compound, space group, system, method, remark, result
polar orthorhombic (Pca21) HfO2 with Cd on 3.12% of the cation sites and compensating vacancies on 1.56% of the O sites, -, "stress-free, one quasi-random Hf31CdO63 cell", r2SCAN, not checked against measurements, "Hill average of the bulk modulus, K_H 216 GPa; Hill shear modulus, G_H 110 GPa"
ruthenium (0001) bearing a complete H adlayer in the fcc positions, -, "S atom (in CHOS; bonded to C, and to 3 Ru of the surface) of reacted COS (turned into CHOS (with H from the slab, on Ru)), coverage 0.99 per nm²", RPBE ΔSCF on r²SCAN+rVV10 geometries, "its lab check passed, but had no case like this; other products may be lower", "S 2p3/2 binding energy (referenced to the Fermi level, calibrated to one measured line) 162.27 eV"
InGaZnO4 in the amorphous phase, -, "O atom (bonded to 1 In and 3 Zn; 3.00 Å from the defect) at an O vacancy holding two H (charge 0; as two H on metals; the missing O was bonded to 1 Ga and 3 Zn; nearest metals Zn at 1.7 Å, Zn at 1.9 Å, Zn at 2.5 Å, Ga at 3.1 Å and In at 3.4 Å)", LAK on r²SCAN geometries, such values missed their lab check; a learned potential made the glass, C_Q(¹⁷O) -1.92 MHz
"the aqueous cleavage of the Zn-O bond of Zn(OH)(H2O)2-OZn(OH)(H2O)2 (a cluster model of an oxide of In, Ga, Zn or Sn, such as IGZO or ITO) by H3PO4", -, "3 further explicit waters, etchant at 1 mol/L, a path on which the metal first binds the new group", ωB97M-V/SMD//B3LYP-D4, "this method missed its lab check; the change with temperature is unreliable; the metal has fewer neighbors than in many solids, so may react far more easily than its film; the metal may hold too few waters; ωB97M-V's barriers on metals are below measured ones; forms with a further bridge, which can be much lower, were left out", activation free energy at 80 °C (largest rise from the reactants or any earlier minimum) 31.9 kJ mol⁻¹; lg(k/s⁻¹) per bond from Eyring theory at 80 °C and c(etchant) = 1 mol/L 8.2; activation free energy at 160 °C (largest rise from the reactants or any earlier minimum) 32.7 kJ mol⁻¹; lg(k/s⁻¹) per bond from Eyring theory at 160 °C and c(etchant) = 1 mol/L 9.0
4H-CSi, -, "vacancy–F complex (Vac_Si–F_C), in its lowest form at each charge", HSE06, not checked against measurements, "formation energy change ΔE_form of the defect in charge state 0 for a -1.5% hydrostatic change in cell volume 69 meV; formation energy change ΔE_form of the defect in charge state 0 for a +1.5% hydrostatic change in cell volume -87 meV; formation enthalpy change of the defect in charge state 0 with -2% equibiaxial strain in the (001) plane 20 meV; change in defect formation energy at -1% strain under uniaxial stress along [100] for charge state 0, most favorable orientation -28 meV; change in defect formation energy at +1% strain under uniaxial stress along [100] for charge state 0, most favorable orientation -55 meV"
"fluorinated α-Al2O3(0001), with 15.3 F per nm²", -, "reaction Al(OH)2* + F* + H2O(g) → Al(OH)3* + HF(g) at a top Al atom (originally bonded to 3 O and 3 F), 1.37 nm² cell", r²SCAN+rVV10, not checked against measurements, ΔE of ligand uptake 0.34 eV
"methylated a-SiO2 slab modeling SiOCH, bearing 2.8 Si-CH3 groups and 1.4 OH groups per nm²", -, "reaction MoF6 → MoF5* + F* (opening one of the surface's Si-O bonds), 1.45 nm² cell", rev-vdW-DF2//r²SCAN+rVV10, r2SCAN+rVV10 missed its lab check on barriers; one patch of a glass that a learned potential made; the slab may have a lower form, transition-state energy relative to the adsorbed state 1.09 eV; energy of the transition state with respect to the separated reactants 0.70 eV
gas-phase EI fragmentation GeH3Br + e⁻ → [GeH2Br]⁺ + H + 2e⁻, -, -, B2GP-PLYP-D3(BJ)//ωB97X-D3(BJ), not checked against measurements, thermochemical onset at 0 K 11.23 eV
non-crystalline HfO2 carrying 6.7 OH per nm² of surface, -, "C atom (bonded to 3 H and O; one of 4 alike) of intact adsorbed Hf(OMe)4, coverage 0.84 per nm²", r²SCAN+rVV10, "one small patch, and a learned potential made the glass", length of the shortest carbon–hydrogen bond 1.09 Å; maximum bond distance r_max(C–H) 1.10 Å; d(C–O) 1.41 Å; vertical offset Δz from the highest non-H atom of the pre-adsorption surface -0.4 Å
gas-phase reaction AlH2(NMe2) → AlH(NMe2) + H, -, -, a collision-limit estimate on r²SCAN-D4//PBE0-D3(BJ), not checked against measurements, log10 of an upper bound on the high-pressure rate constant in s⁻¹ at 200 °C -20.7; log10 of an upper bound on the high-pressure rate constant in s⁻¹ at 300 °C -14.1; log10 of an upper bound on the high-pressure rate constant in s⁻¹ at 400 °C -9.5
Ga2O3 in the amorphous phase, -, "Ga atom (bonded to 5 O; 2.70 Å from the defect) at an O vacancy (charge +2; the missing O was bonded to 3 Ga; nearest metals Ga at 2.0 Å, Ga at 2.1 Å, Ga at 2.7 Å, Ga at 3.0 Å and Ga at 3.0 Å)", HSE06 on r²SCAN geometries, such values missed their lab check; a learned potential made the glass, ⁷¹Ga quadrupolar coupling constant C_Q -27.4 MHz
Rh, Fm-3m, B interstitial, PBEsol, not checked against measurements, formation energy relative to the most stable B site 0.00 eV
ferroelectric LiO3Ta, -, "F interstitial, with the pure elements as reservoirs", r²SCAN with HSE06 band edges, a lower state may be missing; not checked against measurements, ΔH_f (E_F = E_VBM + E_g/2) -0.51 eV; preferred defect charge q with the electron chemical potential at mid-gap -1 e
gaseous Hf(MeCp)(NMe2)2⁻, -, "singlet, anion of: bis(dimethylamido)(methylcyclopentadienyl)hafnium", ωB97M-V//ωB97X-D3(BJ), more diffuse functions might bind the anion more, S–T gap E_triplet − E_singlet (without ZPVE) 0.40 eV
"Si(100)-2×1 surface saturated with H–Si–Si–OH dimers, all oriented the same way within a row", -, "N atom (in C2H6N; bonded to 2 C, and to Si of the surface) of reacted Sn(NMe2)4 (split into C6H19N3Sn (with H from the slab, on Si) and C2H6N (on Si)), coverage 0.85 per nm²", r²SCAN ΔSCF on r²SCAN+rVV10 geometries, "its lab check passed, but had no case like this; other products may be lower", "N 1s core-level binding energy (CLBE, from the surface's pre-adsorption vacuum level, aligned to one measured peak) 402.96 eV"
"defective WZ GaN ([V_cation] = 2.08% of cation sites, [V_N] = 2.08% of N sites, mutually compensating)", -, "stress-free, Ga47N47 cell", LDA, "the gap is narrow, which makes responses unsure", "ε_⊥^S (static, E ⊥ c) 10.24; static k value along c at fixed strain 11.26"
"initially bare NiAl(110), after adsorbing 8.7 I per nm²", -, "removal of one surface atom as AlI3(g), 0.92 nm² cell", rev-vdW-DF2//r²SCAN+rVV10, "not checked against measurements; a rebuilt layer, which a real surface needn't reach; an upper bound", "energy of removal at the most favourable site found, using surface ligands where any are needed 1.02 eV"
Mo, Im-3m, Ti on Mo's site at the top of the slip by 1/2[1-11] on (110), RPBE on r²SCAN geometries, not checked against measurements, "ΔE_seg (site adjacent to the fault plane, nearest position, negative = segregation favored) 0.044 eV; segregation energy at the lowest-energy site near the fault (negative = bound) 0.020 eV"
"Ti(NMe2)4 adsorbed on Ge(100)-(2×1), with one Cl on each dimer atom", -, "coverage 0.78 per nm², intact", r²SCAN+rVV10, "the gap nearly closes, so it's sensitive to the cell and method; at best metastable, as a reacted form is lower in r2SCAN+rVV10", net atoms-in-molecules (Bader) charge on the adsorbate 0.10 e; adsorption-induced vacuum level shift -0.40 eV
RhAl deposition via Rh(CH2CHCH2)3(g) + Al(CH3)3(g) → RhAl(s) + 2 CH3CHCH2(g) + 3 C2H4(g), -, -, rev-vdW-DF2, "this method missed its lab check, putting depositions too far uphill", "reaction energy without zero-point or thermal corrections -1.86 eV; Gibbs reaction energy at 200 °C, all gases at 1 bar each -4.00 eV; Gibbs reaction energy at 300 °C, all gases at 1 bar each -4.43 eV; Gibbs reaction energy at 400 °C, all gases at 1 bar each -4.85 eV"
aqueous-phase scission of the silicon–germanium bond in Si(GeH3)3-GeH3 (a molecular model for SiGe) by the OH⁻ ion, -, "3 further explicit waters, etchant at 1 mol/L, associative path", ωB97M-V/C-PCM//B3LYP-D4, "this method missed its lab check; no saddle was found, so a constrained structure stands in for it", "relative free energy of TS2 at 25 °C (Si-Ge cleavage, separated reactants taken as zero) 58.2 kJ mol⁻¹"
"short-circuited Pt/PbTiO3/Pt heterostructure (tetragonal P4mm film, all layers (001)-oriented)", -, "17 cation planes thick, ending in PbO, fcc Pt strained to fit the film, abrupt single-domain model, with Ca in place of all the outermost cations at its top interface, polarized away from the top interface, planes counted from the interface that the polarization points away from", r²SCAN+rVV10, not checked against measurements, out-of-plane component of the cation–anion relative polar displacement for cation layer 13 0.42 Å; out-of-plane component of the cation–anion relative polar displacement for cation layer 14 0.31 Å; out-of-plane component of the cation–anion relative polar displacement for cation layer 15 0.42 Å; out-of-plane component of the cation–anion relative polar displacement for cation layer 16 0.31 Å; out-of-plane component of the cation–anion relative polar displacement for cation layer 17 0.43 Å
"barium-doped HfO2 in the polar Pca2_1 phase, Ba on 3.12% of cation sites with compensating V_O on 1.56% of O sites", -, "(111) film at +3% biaxial strain, one quasi-random Hf31BaO63 cell, single domain, axis 1 the long one and 3 along the polarization as counted from fluorite", PBEsol, not checked against measurements, C11 160 GPa; C22 320 GPa; C33 319 GPa; C23 81 GPa; C13 17 GPa; C12 45 GPa
electron-impact fragmentation of CClBr gas into the cation CCl⁺ and the atomic anion Br⁻, -, -, CCSD(T)//ωB97X-D3(BJ), not checked against measurements, thermochemical onset at 0 K 8.11 eV